Calculated properties

Substitutional Y on the Hf site paired with substitutional P on the Si site in hafnon (HfSiO₄) was studied in HSE06 (remark: some electrons of P_Si–Y_Hf(-4) may be the host's own; P_Si–Y_Hf(-4) may not be converged), where its metastable (-3/-4) level relative to the valence band maximum equals 6.15 eV and its metastable (-3/-4) level's depth below the conduction band minimum equals 1.09 eV.
Substitutional Mg on the Hf site paired with substitutional C on the O site in monoclinic HfO₂ (P2₁/c) was studied in HSE06 (remark: the host may rearrange around C_O–Mg_Hf(+4); C_O–Mg_Hf(+4) may not be converged), where its metastable (+4/+3) level relative to the valence band maximum equals 3.40 eV and its metastable (+4/+3) level's depth below the conduction band minimum equals 2.29 eV.
Within HSE06, C on Si's site next to Ge on Si's site in beta-Si3N4 (P63/m) is found to have a metastable (-2/-3) level relative to the valence band maximum of 5.46 eV and a metastable (-2/-3) level's depth below the conduction band minimum of 0.31 eV.
Within HSE06, Sr on Zr's site next to Sr on Zr's site in monoclinic ZrO2 (P21/c) (remark: the host may rearrange around Sr_Zr–Sr_Zr(0)) is found to have a metastable (0/-1) level relative to the valence band maximum of 1.79 eV and a metastable (0/-1) level's depth below the conduction band minimum of 3.41 eV.